Calculations on electrons in Ba2Sb2O2Se3 (C2/m) with HSE06 with spin–orbit coupling yield a Seebeck coefficient at 900 K (doping 1e+18 per cm³) of -644 μV/K, a Seebeck coefficient at 900 K (doping 1e+19 per cm³) of -446 μV/K, a Seebeck coefficient at 900 K (doping 1e+20 per cm³) of -247 μV/K and a Seebeck coefficient at 900 K (doping 1e+21 per cm³) of -46 μV/K.

With r2SCAN with spin–orbit coupling, we obtain for electrons in CaCdGe (P-62m) (remark: The undoped crystal's own electrons and holes change the coefficient by 10 μV/K or more up to 10²⁰ per cm³ at 300 K, up to 10²⁰ at 600 K and up to 10²⁰ at 900 K, and the second set's often at heavier doping and lower temperature too. Those values hang on the overlap, and on giving electrons and holes the same relaxation time. r2SCAN can close a real gap. HSE06 gives these bands no gap) a Seebeck coefficient at 900 K (doping 1e+18 per cm³) of -80 μV/K, a Seebeck coefficient at 900 K (doping 1e+19 per cm³) of -83 μV/K, a Seebeck coefficient at 900 K (doping 1e+20 per cm³) of -106 μV/K and a Seebeck coefficient at 900 K (doping 1e+21 per cm³) of -103 μV/K.

With HSE06 with spin–orbit coupling, we obtain for mobile electrons in ordered MgHf<sub>0.5</sub>Zr<sub>0.5</sub>N<sub>2</sub> (P2/m) a Seebeck coefficient at 900 K (doping 1e+18 per cm³) of -633 μV/K, a Seebeck coefficient at 900 K (doping 1e+19 per cm³) of -435 μV/K, a Seebeck coefficient at 900 K (doping 1e+20 per cm³) of -243 μV/K and a Seebeck coefficient at 900 K (doping 1e+21 per cm³) of -88 μV/K.

With r2SCAN with spin–orbit coupling, we obtain for mobile electrons in Bi<sub>5</sub>CuS<sub>8</sub> (bismuth copper sulfide) (C2) (remark: The undoped crystal's own electrons and holes change the coefficient by 10 μV/K or more up to 10¹⁹ per cm³ at 300 K, up to 10²⁰ at 600 K and up to 10²⁰ at 900 K, and the second set's often at heavier doping and lower temperature too. Those values hang on the overlap, and on giving electrons and holes the same relaxation time. r2SCAN can close a real gap. HSE06 gives these bands a gap of 0.32 eV) a Seebeck coefficient at 900 K (doping 1e+18 per cm³) of -23 μV/K, a Seebeck coefficient at 900 K (doping 1e+19 per cm³) of -28 μV/K and a Seebeck coefficient at 900 K (doping 1e+20 per cm³) of -60 μV/K.

With HSE06 with spin–orbit coupling, we obtain for valence-band holes in MgS (magnesium sulfide) (R3m) a Seebeck coefficient at 900 K (doping 1e+18 per cm³) of 816 μV/K, a Seebeck coefficient at 900 K (doping 1e+19 per cm³) of 617 μV/K, a Seebeck coefficient at 900 K (doping 1e+20 per cm³) of 420 μV/K and a Seebeck coefficient at 900 K (doping 1e+21 per cm³) of 234 μV/K.

Calculations on mobile electrons in ordered Sn<sub>0.75</sub>Ge<sub>0.25</sub>O<sub>2</sub> (Immm) with HSE06 with spin–orbit coupling yield a Seebeck coefficient at 900 K (doping 1e+18 per cm³) of -451 μV/K, a Seebeck coefficient at 900 K (doping 1e+19 per cm³) of -258 μV/K and a Seebeck coefficient at 900 K (doping 1e+20 per cm³) of -97 μV/K.

Calculations on mobile electrons in Ge1 Na2 S3 (P2<sub>1</sub>/c) with r2SCAN with spin–orbit coupling yield a Seebeck coefficient at 900 K (doping 1e+18 per cm³) of -716 μV/K, a Seebeck coefficient at 900 K (doping 1e+19 per cm³) of -518 μV/K, a Seebeck coefficient at 900 K (doping 1e+20 per cm³) of -323 μV/K and a Seebeck coefficient at 900 K (doping 1e+21 per cm³) of -137 μV/K.

Calculations on valence-band holes in Li<sub>2</sub>BeH<sub>4</sub> (lithium tetrahydroberyllate) (P2<sub>1</sub>/c) with HSE06 with spin–orbit coupling yield a Seebeck coefficient at 900 K (doping 1e+18 per cm³) of 787 μV/K, a Seebeck coefficient at 900 K (doping 1e+19 per cm³) of 589 μV/K, a Seebeck coefficient at 900 K (doping 1e+20 per cm³) of 391 μV/K and a Seebeck coefficient at 900 K (doping 1e+21 per cm³) of 196 μV/K.

Calculations on holes in Rh2O3 (Pbcn) with r2SCAN with spin–orbit coupling (remark: The undoped crystal's own electrons and holes change the coefficient by 10 μV/K or more up to 10¹⁸ per cm³ at 600 K and up to 10¹⁹ at 900 K, and the second set's often at heavier doping and lower temperature too. Those values, of which some even have their sign reversed, hang on the gap, and on giving electrons and holes the same relaxation time. r2SCAN usually makes a gap too narrow. HSE06 gives these bands a gap of 2.53 eV) yield a Seebeck coefficient at 900 K (doping 1e+18 per cm³) of -240 μV/K, a Seebeck coefficient at 900 K (doping 1e+19 per cm³) of 452 μV/K, a Seebeck coefficient at 900 K (doping 1e+20 per cm³) of 466 μV/K and a Seebeck coefficient at 900 K (doping 1e+21 per cm³) of 273 μV/K.

With HSE06 with spin–orbit coupling, we obtain for mobile electrons in As2 Ba1 Hf1 O8 (C2/m) a Seebeck coefficient at 900 K (doping 1e+18 per cm³) of -656 μV/K, a Seebeck coefficient at 900 K (doping 1e+19 per cm³) of -458 μV/K, a Seebeck coefficient at 900 K (doping 1e+20 per cm³) of -268 μV/K and a Seebeck coefficient at 900 K (doping 1e+21 per cm³) of -96 μV/K.

With r2SCAN with spin–orbit coupling, we obtain for valence-band holes in ZrS<sub>3</sub> (zirconium trisulfide) (Cmcm) (remark: The undoped crystal's own electrons and holes change the coefficient by 10 μV/K or more up to 10¹⁸ per cm³ at 900 K, and the second set's often at heavier doping and lower temperature too. Those values hang on the gap, and on giving electrons and holes the same relaxation time. r2SCAN usually makes a gap too narrow. HSE06 gives these bands a gap of 1.82 eV) a Seebeck coefficient at 900 K (doping 1e+18 per cm³) of 733 μV/K, a Seebeck coefficient at 900 K (doping 1e+19 per cm³) of 567 μV/K, a Seebeck coefficient at 900 K (doping 1e+20 per cm³) of 371 μV/K and a Seebeck coefficient at 900 K (doping 1e+21 per cm³) of 183 μV/K.

With r2SCAN with spin–orbit coupling, we obtain for mobile electrons in Ca<sub>2</sub>Pd<sub>3</sub>Ge (calcium palladium germanide) (R-3m) (remark: The undoped crystal's own electrons and holes change the coefficient by 10 μV/K or more up to 10²¹ per cm³ at 300 K, up to 10²¹ at 600 K and up to 10²¹ at 900 K, and the second set's often at heavier doping and lower temperature too. Those values hang on the overlap, and on giving electrons and holes the same relaxation time) a Seebeck coefficient at 900 K (doping 1e+18 per cm³) of -17 μV/K, a Seebeck coefficient at 900 K (doping 1e+19 per cm³) of -17 μV/K, a Seebeck coefficient at 900 K (doping 1e+20 per cm³) of -18 μV/K and a Seebeck coefficient at 900 K (doping 1e+21 per cm³) of -19 μV/K.

With HSE06 with spin–orbit coupling, we obtain for electrons in PbS (Cmcm) a Seebeck coefficient at 900 K (doping 1e+18 per cm³) of -674 μV/K, a Seebeck coefficient at 900 K (doping 1e+19 per cm³) of -477 μV/K, a Seebeck coefficient at 900 K (doping 1e+20 per cm³) of -287 μV/K and a Seebeck coefficient at 900 K (doping 1e+21 per cm³) of -120 μV/K.

With r2SCAN with spin–orbit coupling, we obtain for electrons in ZrCuSiP (P4/nmm) (remark: The undoped crystal's own electrons and holes change the coefficient by 10 μV/K or more up to 10²¹ per cm³ at 300 K, up to 10²¹ at 600 K and up to 10²¹ at 900 K, and the second set's often at heavier doping and lower temperature too. Those values hang on the overlap, and on giving electrons and holes the same relaxation time. r2SCAN can close a real gap. HSE06 gives these bands no gap) a Seebeck coefficient at 900 K (doping 1e+18 per cm³) of -16 μV/K, a Seebeck coefficient at 900 K (doping 1e+19 per cm³) of -16 μV/K, a Seebeck coefficient at 900 K (doping 1e+20 per cm³) of -16 μV/K and a Seebeck coefficient at 900 K (doping 1e+21 per cm³) of -15 μV/K.

With HSE06 with spin–orbit coupling, we obtain for mobile electrons in MoP<sub>2</sub> (molybdenum diphosphide) (Cmc2<sub>1</sub>) a Seebeck coefficient at 900 K (doping 1e+18 per cm³) of -2 μV/K, a Seebeck coefficient at 900 K (doping 1e+19 per cm³) of -2 μV/K, a Seebeck coefficient at 900 K (doping 1e+20 per cm³) of -4 μV/K and a Seebeck coefficient at 900 K (doping 1e+21 per cm³) of -24 μV/K.

With HSE06 with spin–orbit coupling, we obtain for valence-band holes in calcite-type aluminum orthoborate a Seebeck coefficient at 900 K (doping 1e+18 per cm³) of 823 μV/K, a Seebeck coefficient at 900 K (doping 1e+19 per cm³) of 625 μV/K, a Seebeck coefficient at 900 K (doping 1e+20 per cm³) of 428 μV/K and a Seebeck coefficient at 900 K (doping 1e+21 per cm³) of 239 μV/K.

Calculations on mobile electrons in Na<sub>3</sub>BS<sub>3</sub> (sodium orthothioborate) (C2/c) with r2SCAN with spin–orbit coupling yield a Seebeck coefficient at 900 K (doping 1e+18 per cm³) of -773 μV/K, a Seebeck coefficient at 900 K (doping 1e+19 per cm³) of -574 μV/K, a Seebeck coefficient at 900 K (doping 1e+20 per cm³) of -376 μV/K and a Seebeck coefficient at 900 K (doping 1e+21 per cm³) of -179 μV/K.

With HSE06 with spin–orbit coupling, we obtain for valence-band holes in K<sub>2</sub>PdSe<sub>2</sub> (potassium palladium selenide) (Immm) a Seebeck coefficient at 900 K (doping 1e+18 per cm³) of 725 μV/K, a Seebeck coefficient at 900 K (doping 1e+19 per cm³) of 527 μV/K, a Seebeck coefficient at 900 K (doping 1e+20 per cm³) of 330 μV/K and a Seebeck coefficient at 900 K (doping 1e+21 per cm³) of 151 μV/K.

With r2SCAN with spin–orbit coupling, we obtain for valence-band holes in Ba<sub>8</sub>Bi<sub>4</sub>O<sub>17</sub> (barium bismuth oxide) (P1) (remark: The undoped crystal's own electrons and holes change the coefficient by 10 μV/K or more up to 10¹⁸ per cm³ at 900 K, and the second set's often at heavier doping and lower temperature too. Those values hang on the gap, and on giving electrons and holes the same relaxation time. r2SCAN usually makes a gap too narrow. HSE06 gives these bands a gap of 1.60 eV) a Seebeck coefficient at 900 K (doping 1e+18 per cm³) of 562 μV/K, a Seebeck coefficient at 900 K (doping 1e+19 per cm³) of 388 μV/K, a Seebeck coefficient at 900 K (doping 1e+20 per cm³) of 190 μV/K and a Seebeck coefficient at 900 K (doping 1e+21 per cm³) of 13 μV/K.

Calculations on valence-band holes in Ga<sub>2</sub>SnO<sub>4</sub> (gallium tin oxide) (Ama2) with r2SCAN with spin–orbit coupling yield a Seebeck coefficient at 900 K (doping 1e+18 per cm³) of 817 μV/K, a Seebeck coefficient at 900 K (doping 1e+19 per cm³) of 619 μV/K, a Seebeck coefficient at 900 K (doping 1e+20 per cm³) of 420 μV/K and a Seebeck coefficient at 900 K (doping 1e+21 per cm³) of 222 μV/K.

Calculations on mobile electrons in Ba2 F1 O3 Sc1 (I4mm) with HSE06 with spin–orbit coupling yield a Seebeck coefficient at 900 K (doping 1e+18 per cm³) of -560 μV/K, a Seebeck coefficient at 900 K (doping 1e+19 per cm³) of -363 μV/K, a Seebeck coefficient at 900 K (doping 1e+20 per cm³) of -177 μV/K and a Seebeck coefficient at 900 K (doping 1e+21 per cm³) of -66 μV/K.

Calculations on valence-band holes in delafossite silver aluminate (R-3m) with HSE06 with spin–orbit coupling yield a Seebeck coefficient at 900 K (doping 1e+18 per cm³) of 849 μV/K, a Seebeck coefficient at 900 K (doping 1e+19 per cm³) of 651 μV/K, a Seebeck coefficient at 900 K (doping 1e+20 per cm³) of 453 μV/K and a Seebeck coefficient at 900 K (doping 1e+21 per cm³) of 254 μV/K.

With r2SCAN with spin–orbit coupling, we obtain for mobile electrons in As2 Ge3 P1 (C2/m) (remark: The undoped crystal's own electrons and holes change the coefficient by 10 μV/K or more up to 10¹⁸ per cm³ at 600 K and up to 10¹⁹ at 900 K, and the second set's often at heavier doping and lower temperature too. Those values hang on the gap, and on giving electrons and holes the same relaxation time. r2SCAN usually makes a gap too narrow. HSE06 gives these bands a gap of 0.98 eV) a Seebeck coefficient at 900 K (doping 1e+18 per cm³) of -177 μV/K, a Seebeck coefficient at 900 K (doping 1e+19 per cm³) of -456 μV/K, a Seebeck coefficient at 900 K (doping 1e+20 per cm³) of -301 μV/K and a Seebeck coefficient at 900 K (doping 1e+21 per cm³) of -138 μV/K.

Calculations on mobile electrons in Ge1 Hf3 O8 (P-43m) with HSE06 with spin–orbit coupling yield a Seebeck coefficient at 900 K (doping 1e+18 per cm³) of -754 μV/K, a Seebeck coefficient at 900 K (doping 1e+19 per cm³) of -556 μV/K, a Seebeck coefficient at 900 K (doping 1e+20 per cm³) of -359 μV/K and a Seebeck coefficient at 900 K (doping 1e+21 per cm³) of -172 μV/K.

Calculations on valence-band holes in B1 Ca2 H1 N2 (Pnma) with HSE06 with spin–orbit coupling yield a Seebeck coefficient at 900 K (doping 1e+18 per cm³) of 749 μV/K, a Seebeck coefficient at 900 K (doping 1e+19 per cm³) of 551 μV/K, a Seebeck coefficient at 900 K (doping 1e+20 per cm³) of 356 μV/K and a Seebeck coefficient at 900 K (doping 1e+21 per cm³) of 173 μV/K.

With HSE06 with spin–orbit coupling, we obtain for valence-band holes in Cs1 H1 O8 P2 Zn2 (Cmce) (remark: The holes are so heavy that they may hop rather than move in bands, which the calculation assumes) a Seebeck coefficient at 900 K (doping 1e+18 per cm³) of 833 μV/K, a Seebeck coefficient at 900 K (doping 1e+19 per cm³) of 635 μV/K, a Seebeck coefficient at 900 K (doping 1e+20 per cm³) of 436 μV/K and a Seebeck coefficient at 900 K (doping 1e+21 per cm³) of 237 μV/K.

With r2SCAN with spin–orbit coupling, we obtain for mobile electrons in Ag1 In5 S4 Se4 (P-42m) (remark: The undoped crystal's own electrons and holes change the coefficient by 10 μV/K or more up to 10¹⁸ per cm³ at 900 K, and the second set's often at heavier doping and lower temperature too. Those values hang on the gap, and on giving electrons and holes the same relaxation time. r2SCAN usually makes a gap too narrow. HSE06 gives these bands a gap of 1.21 eV) a Seebeck coefficient at 900 K (doping 1e+18 per cm³) of -289 μV/K, a Seebeck coefficient at 900 K (doping 1e+19 per cm³) of -225 μV/K and a Seebeck coefficient at 900 K (doping 1e+20 per cm³) of -87 μV/K.

Calculations on holes in C16H14K2N6O5 (C2) with r2SCAN with spin–orbit coupling (remark: The holes are so heavy that they may hop rather than move in bands, which the calculation assumes) yield a Seebeck coefficient at 900 K (doping 1e+18 per cm³) of 786 μV/K, a Seebeck coefficient at 900 K (doping 1e+19 per cm³) of 588 μV/K, a Seebeck coefficient at 900 K (doping 1e+20 per cm³) of 389 μV/K and a Seebeck coefficient at 900 K (doping 1e+21 per cm³) of 186 μV/K.

Calculations on valence-band holes in As1 Cd1 In1 S1 (R3m) with HSE06 with spin–orbit coupling yield a Seebeck coefficient at 900 K (doping 1e+18 per cm³) of 534 μV/K, a Seebeck coefficient at 900 K (doping 1e+19 per cm³) of 386 μV/K, a Seebeck coefficient at 900 K (doping 1e+20 per cm³) of 212 μV/K and a Seebeck coefficient at 900 K (doping 1e+21 per cm³) of 90 μV/K.

Calculations on mobile electrons in germanium-III with r2SCAN with spin–orbit coupling (remark: The undoped crystal's own electrons and holes change the coefficient by 10 μV/K or more up to 10¹⁸ per cm³ at 900 K, and the second set's often at heavier doping and lower temperature too. Those values hang on the gap, and on giving electrons and holes the same relaxation time. r2SCAN usually makes a gap too narrow. HSE06 gives these bands a gap of 0.93 eV) yield a Seebeck coefficient at 900 K (doping 1e+18 per cm³) of -329 μV/K, a Seebeck coefficient at 900 K (doping 1e+19 per cm³) of -365 μV/K, a Seebeck coefficient at 900 K (doping 1e+20 per cm³) of -223 μV/K and a Seebeck coefficient at 900 K (doping 1e+21 per cm³) of -127 μV/K.

Calculations on mobile electrons in rutile platinum dioxide (P4<sub>2</sub>/mnm) with r2SCAN with spin–orbit coupling (remark: The undoped crystal's own electrons and holes change the coefficient by 10 μV/K or more up to 10²¹ per cm³ at 300 K, up to 10²¹ at 600 K and up to 10²¹ at 900 K, and the second set's often at heavier doping and lower temperature too. Those values hang on the overlap, and on giving electrons and holes the same relaxation time. r2SCAN can close a real gap. HSE06 gives these bands a gap of 0.74 eV) yield a Seebeck coefficient at 900 K (doping 1e+18 per cm³) of -56 μV/K, a Seebeck coefficient at 900 K (doping 1e+19 per cm³) of -56 μV/K, a Seebeck coefficient at 900 K (doping 1e+20 per cm³) of -59 μV/K and a Seebeck coefficient at 900 K (doping 1e+21 per cm³) of -77 μV/K.

Calculations on holes in Ca3V2O8 (R-3m) with r2SCAN with spin–orbit coupling yield a Seebeck coefficient at 900 K (doping 1e+18 per cm³) of 839 μV/K, a Seebeck coefficient at 900 K (doping 1e+19 per cm³) of 641 μV/K, a Seebeck coefficient at 900 K (doping 1e+20 per cm³) of 443 μV/K and a Seebeck coefficient at 900 K (doping 1e+21 per cm³) of 249 μV/K.